Computed values

r²SCAN predicts that CaCuAl3 (space group I4mm) has a Ca 3d contribution to N(E_F) in states per eV per Ca atom of 0.32, a Cu 3d contribution to N(E_F) in states per eV per Cu atom of 0.074 and an Al 3p contribution to N(E_F) in states per eV per Al atom of 0.36.
r²SCAN gives YScNiCu (space group Amm2) an Y 4d contribution to N(E_F) in states per eV per Y atom of 0.80, a Sc 3d contribution to N(E_F) in states per eV per Sc atom of 0.78, a Ni 3d contribution to N(E_F) in states per eV per Ni atom of 0.26 and a Cu 3d contribution to N(E_F) in states per eV per Cu atom of 0.063.
r2SCAN+rVV10 gives IrVTe4 (space group Pmn21) an Ir 5d contribution to N(E_F) in states per eV per Ir atom of 0.12, a V 3d contribution to N(E_F) in states per eV per V atom of 0.64, a Te 5s contribution to N(E_F) in states per eV per Te atom of 0.007 and a Te 5p contribution to N(E_F) in states per eV per Te atom of 0.24.
r²SCAN gives Y2Mn3Ge5 (space group Ibam) an Y 4d contribution to N(E_F) in states per eV per Y atom of 0.53, a Mn 3d contribution to N(E_F) in states per eV per Mn atom of 0.78, a Ge 4s contribution to N(E_F) in states per eV per Ge atom of 0.028 and a Ge 4p contribution to N(E_F) in states per eV per Ge atom of 0.17.
r²SCAN predicts that Sc6Mg5Ga (space group Cmmm) has a Sc 3d contribution to N(E_F) in states per eV per Sc atom of 1.46, a Ga 4s contribution to N(E_F) in states per eV per Ga atom of 0.009 and a Ga 4p contribution to N(E_F) in states per eV per Ga atom of 0.20.
r²SCAN gives β-Hf a Hf 5d contribution to N(E_F) in states per eV per Hf atom of 1.55.
r²SCAN gives Fe4Ni3 (space group P6/mmm) a Fe 3d contribution to N(E_F) in states per eV per Fe atom of 0.43 and a Ni 3d contribution to N(E_F) in states per eV per Ni atom of 0.31.
r²SCAN gives Au2PdSn (space group P4/mmm) an Au 5d contribution to N(E_F) in states per eV per Au atom of 0.12, a Pd 4d contribution to N(E_F) in states per eV per Pd atom of 0.37, a Sn 5s contribution to N(E_F) in states per eV per Sn atom of 0.15 and a Sn 5p contribution to N(E_F) in states per eV per Sn atom of 0.56.